Calculated properties

DFT-LDA run on lacunar spinel Mo4GaSe8, (001) in-plane biaxial strain of +1.6% (remark: doubtful: the smearing may have much effect on the result) finished: magnetization M = 0.00 Bohr magnetons per atom
SCAN run on B1 Co1 Pd1 (space group Fmmm, no. 69) finished: magnetization M = 0.52 Bohr magnetons per atom
DFT-LDA run on Pt3 V1 (space group Pm-3m, no. 221), with the lattice vectors of VZn3 finished: magnetization M = 0.31 Bohr magnetons per atom [expt.: unstrained Pt3 V1 (Cu3Au type, Pm-3m): saturation moment per atom = 0.0253 μB (atomically ordered)]
PBEsol+D3(BJ) run on beta-copper(II) pyrophosphate, under 12 GPa pressure finished: magnetization M = 0.17 Bohr magnetons per atom